UTaO5F (space group P-1), orbitals: F O Ta U | r2SCAN+rVV10 | calculated excess of a free layer's least direct gap over its band gap: 0.00 eV | depth of a free layer's highest filled level below the vacuum's: 9.14 eV | step in the vacuum level across a free layer: 0.00 eV | calculated excess of a free layer's band gap over the crystal's: 0.01 eV | net moment of a free layer: 0 μB per nm²
Sr2SCl2 (space group P-3m1) | r2SCAN+rVV10 | calculated excess of a free layer's least direct gap over its band gap: 0.31 eV | depth of a free layer's highest filled level below the vacuum's: 7.23 eV | step in the vacuum level across a free layer: 0.00 eV | calculated excess of a free layer's band gap over the crystal's: 0.11 eV | net moment of a free layer: 0 μB per nm²